Compound & Symmetry & Case & Theory & Remark & Result \\
\hline
TiN(111)/orthorhombic Hf$_{0.5}$Zr$_{0.5}$O$_2$/TiN(111) stack with 5.6 additional O atoms per nm² & - & O atom (bonded to 2 Ti at 2.22 to 2.26 Å, 2 Hf at 2.26 Å and 1 La at 2.44 Å; bonded to the added La; 1.6 Å into the orthorhombic Hf0.5Zr0.5O2 from the electrode's outer plane that the polarization points towards) at La on Ti's site (0.3 Å outside the electrode's outer plane that the polarization points towards) in a stack & LAK ΔSCF on r2SCAN geometries & atoms' shifts narrowly missed their lab check; one small model of the interface; the oxide has a head-to-head domain wall & defect-induced shift in the O 1s binding energy of the same atom -0.58 eV \\
amorphous In-Ga-O with In:Ga = 1:5 & - & O atom (bonded to 3 Ga; 3.32 Å from the defect) at interstitial H (charge +1; as a hydroxyl; nearest metals Ga at 2.4 Å, Ga at 2.5 Å, Ga at 2.6 Å, In at 2.8 Å and Ga at 2.8 Å) & r2SCAN meta-GGA & not checked against measurements; a learned potential made the glass; without the cell's charged background, about 0.2 eV higher per unit of positive charge; with the core hole its sign may differ & initial-state contribution to the O 1s binding energy shift from the average over O atoms in the defect-free film 0.98 eV; initial-state O 1s core-level shift (CLS) from the same atom's binding energy in the pristine structure 0.12 eV \\
hydroxylated (-111) surface of monoclinic ZrO$_2$ with 4.5 bridging OH groups per nm² & - & O atom (bonded to C; one of 5 alike) of intact adsorbed W(CO)6, adsorbed at an areal density of 0.75/nm² & r2SCAN ΔSCF on r2SCAN+rVV10 geometries & its lab check passed, but had no case like this & O 1s core ionization energy (relative to the vacuum level of the surface with no adsorbate, calibrated using one experimental peak) 539.03 eV; O 1s core-level shift with respect to the substrate line 4.37 eV; initial-state contribution to the O 1s core-level shift relative to the substrate peak 3.58 eV; final-state component of the O 1s CLS (referenced to the substrate line) 0.79 eV \\
non-crystalline HfO$_2$ carrying 6.7 OH per nm² of surface & - & surface Hf atom (bonded to 6 O, and to O of the adsorbate; 3.0 Å below the adsorbate-free surface's top heavy atom) beside intact adsorbed SO2, adsorbed at an areal density of 0.84/nm² & PBEsol ΔSCF on r2SCAN+rVV10 geometries & its lab check passed, but had no case like this; one small patch, and a learned potential made the glass; its calibration, in a metal, may not carry over; less sure for a transition metal in a compound & Hf 4f7/2 core ionization energy (relative to the vacuum level of the surface with no adsorbate, calibrated using one experimental peak) 20.56 eV \\
diamond (110) face with all other surface sites capped by H atoms & - & reaction H(g) + Cl* → HCl(g) (abstraction by a radical) at a surface C atom, neighbouring C site occupied by H, cell area 1.07 nm² & r2SCAN+rVV10 & this method missed its lab check on barriers; no saddle was found & activation energy from the start of the reaction path 0.00 eV; overall activation energy, largest rise from any state to a later one, with desorption included 0.21 eV \\
surface reaction BH$_2$OC(CH$_3$)(CHC(CH$_3$)(O))_ads → acac_ads + BH$_2$_ads on Rh(111) & - & acac: acetylacetonate & rev-vdW-DF2 & this method missed its lab check; a lower, chelated state may have been missed & forward activation barrier from the adsorbed reactant 0.57 eV \\
hydroxylated bixbyite Y2O3(111), with 3.1 bridging OH per nm² & - & C atom (in C2H5O; bonded to 3 H and C) of reacted EtOH (split into C2H5O (on Y) and H (on O)), coverage 0.52 per nm² & PBEsol ΔSCF on r2SCAN+rVV10 geometries & its lab check passed, but had no case like this; other products may be lower & C 1s core ionization energy (relative to the vacuum level of the surface with no adsorbate, calibrated using one experimental peak) 289.03 eV \\
Ge at an Zr site in a-Ru$_{50}$Zr$_{50}$ & - & average over sites & r2SCAN meta-GGA & a learned potential made the glass & q$_{Bader}$(Ge) -0.27 e; Ge Bader volume 16.5 Å3; magnetic moment per Ge atom 0 μ_B; nearest-neighbor distance of Ge 2.55 angstrom \\
perovskite-phase BaZrO$_3$ with Ba and O vacancies (1 and 1, respectively, per 8 formula units) & - & lowest-total-energy arrangement found, relaxed lattice and positions, Amm2, c ≥ b ≥ a in pseudocubic axes & GGA-PBEsol & the same calculation in r2SCAN+rVV10 missed its lab check & soft TO mode frequency for E ∥ a 195 1/cm; soft-mode frequency along the b axis 195 1/cm; ω$_{soft}$ (E ∥ c) 91 1/cm; fractional soft-mode contribution to ε$_{ion}$ along a 0.17; soft-mode dielectric strength normalised to the sum over all polar phonons (E ∥ b) 0.17; c-axis soft-mode contribution normalized to the c-axis ionic dielectric constant 0.26 \\
SiO2 & P3121 & α-quartz structure, in tension along [2-1-10], other stresses relaxed & GGA-PBEsol & past the first instability in r2SCAN & tensile stress (true) at 27.5% extension 35.3 GPa \\
an O vacancy with added N near the interface of amorphous Al2O3 on ZnO(11-20) & - & 0.5 Å into the amorphous Al2O3 from interface 1 & HISS & one site in one model; a lower structure may be missing; the defect moves or rebonds away from this site; includes a wider rearrangement of the stack; not checked against measurements & E$_{bind}$(N) (relative to the isolated atom, ε$_F$ at the VBM of ZnO, positive if exothermic) 4.05 eV \\
O atom adsorbed on the surface of a freestanding 1T-ZrS$_2$ monolayer & - & - & HSE06 hybrid DFT & the same atoms are lower as another defect; such sites, shapes and spins missed their lab check & total magnetic moment (spin only) in charge state -1 1 μ_B; O–S bond length to the nearest neighbor (q = -1) 1.64 angstrom; O height above the top atomic layer in charge state -1 0.74 angstrom; Bader partial charge on the O atom, cell charge -1 -1.14 e \\
amorphous In-Zn oxide (In:Zn = 1:3) & - & Zn atom (bonded to 4 O at 2.00 to 2.08 Å), defect-free, quenched sample 5 & LAK on r2SCAN geometries & such values missed their lab check; a learned potential made the glass & ⁶⁷Zn NQCC (C_Q) 13.3 MHz \\
ordered Hf$_{0.5}$Zr$_{0.5}$O$_2$ & Pc, monoclinic & $\mathrm{H_{i}}$–$\mathrm{Al_{Zr}}$ complex, μ$_{tot}$(q = -1) = 1 μB, μ$_{tot}$(q = -2) = 0 μB, q = -1 in a metastable atomic configuration & HSE06 hybrid DFT & one charge is never the lowest (negative U); such barriers missed their lab check, and real ones can be far lower & classical thermal barrier for electron capture from the 1D configuration-coordinate model, starting charge state -1 0.06 eV; Marcus barrier for electron capture in charge state -1 0.12 eV \\
heavily doped InAs (F-43m) with 3.12% substitution of In by Ga ([Ga] = 5.6×10²⁰ cm⁻³) & - & neutral dopants in a periodic supercell, lattice constants fixed at the undoped r2SCAN+rVV10 values, without SOC & r2SCAN meta-GGA & not checked against measurements & impurity potential seen by electrons 1.27 eV from E$_C$ at a crystal momentum transfer of 0.90 Å⁻¹ (rms matrix element × V$_{cell}$) 67 eV Å³ \\
heavily doped InP (F-43m) with 3.12% substitution of In by Zr ([Zr] = 6.1×10²⁰ cm⁻³) & - & dopants neutral and periodically arranged, cell fixed at undoped r2SCAN+rVV10, Wyckoff site symmetry -42m, no SOC & TASK on r2SCAN geometries & not checked against measurements; another form is close in energy, and other methods may prefer it & calculated mean energy of the majority-spin Zr d level in the gap relative to the VBM 1.52 eV; calculated lower edge of the majority-spin in-gap Zr d band relative to the VBM 1.46 eV; calculated upper edge of the majority-spin Zr d in-gap level relative to the VBM 1.57 eV; occupancy of the majority-spin in-gap Zr d level 100 %; share on Zr of the majority-spin Zr d level in the gap 66 % \\
amorphous InGaZnO4 (cooled at 3 K/ps) & - & O atom (bonded to 4 In and 1 Zn; 2.88 Å from the defect) at an O vacancy with one H 2.3 Å away (charge -1; as H on metal; the missing O was bonded to 2 In and 1 Ga; the metals nearest to the vacant site are Ga at 1.4 Å, In at 1.8 Å, In at 2.2 Å, Ga at 3.3 Å and Zn at 3.5 Å) & LAK on r2SCAN geometries & such values missed their lab check; a learned potential made the glass; metals trap two of the electrons, and in HSE06 such forms are almost never as stable as charge +1 & ¹⁷O quadrupole coupling constant (C_Q) 2.39 MHz \\
the reaction Sc(Me-amd)Cp2* → Sc(cyclo[CCHCHCHCH])(Me-amd)(Cp)* + H* on Sc/Si-terminated ScSi(010) (axes c < a < b) & - & Me-amd: N,N'-dimethylacetamidinate & optB88-vdW//rev-vdW-DF2 & the same calculation in rev-vdW-DF2 missed its lab check & E$_a$,app (from the gas-phase reactant) -1.85 eV \\
Nb & Im-3m, cubic & substitutional Cr solute on the Nb site at a coherent (112) twin boundary, after in-plane rigid-body translation from the ideal configuration & PBEsol on r2SCAN geometries & not checked against measurements; the reference site may not be converged; this method finds another magnetic state & segregation energy at the site closest to the fault plane (negative = bound) 0.026 eV \\
second transition state in the aqueous cleavage of the Si-Si bond of SiH2F-SiH3 (a cluster model of silicon) by water (helped by NH3) & - & 3 further explicit waters, etchant at 1 mol/L, associative path; at this point: Si-Si breaks & B3LYP-D4/C-PCM & - & Si–Si_LG distance (LG: leaving group) 3.136 angstrom; imaginary frequency magnitude 76 1/cm \\
Si(100)-(2×1), with one Cl on each dimer atom & - & surface Cl atom (bonded to C of the adsorbate; 2.0 Å above the adsorbate-free surface's top heavy atom) beside reacted C2H2 (turned into C2H2Cl (with Cl from the slab, on Si)), coverage 0.85 per nm² & PBEsol ΔSCF on r2SCAN+rVV10 geometries & other products may be lower & Cl 2p3/2 core ionization energy (relative to the vacuum level of the surface with no adsorbate, calibrated using one experimental peak) 205.16 eV \\
α-MoO$_3$ & Pnma, orthorhombic & $\mathrm{Ar_{i}}$ defect & r2SCAN+rVV10 with HSE06 band edges & a lower state may be missing; the carriers may be the host's own & highest thermodynamically stable charge state 2 e; lower limit of the stable charge states 0.00 e \\
4H-SiC & - & $\mathrm{V_{Si}}$–$\mathrm{Ga_{Si}}$ complex, Si_h–Si_k site pair, M(q = -2) = 3 μ_B, M(q = -3) = 2 μ_B & r2SCAN meta-GGA & the spin is unsure; the pair isn't bound at some charges; such barriers missed their lab check, and real ones can be far lower & Marcus barrier for electron capture in charge state -2 0.00 eV \\
the aqueous cleavage of the Si-N bond of Si(NHSiH3)(NH2)2-NH2 (a cluster model of silicon nitride) by HF with H3PO4 & - & 3 further explicit waters, etchant at 1 mol/L, its parts already together, associative path & LC-ωPBE-D3(BJ)/SMD//B3LYP-D4 & this method missed its lab check & ΔG(TS4) vs. separated reactants (Si-O breaks, H transfer, 25 °C) -32.7 kJ/mol; ΔG(INT4) vs. separated reactants (adduct, 25 °C) -94.0 kJ/mol; Gibbs free energy of the fifth transition state (Si–N bond cleavage) relative to the separated reactants at 25 °C -53.9 kJ/mol; Gibbs energy ΔG of the post-reactive complex relative to the reactants at infinite separation (25 °C) -134.2 kJ/mol \\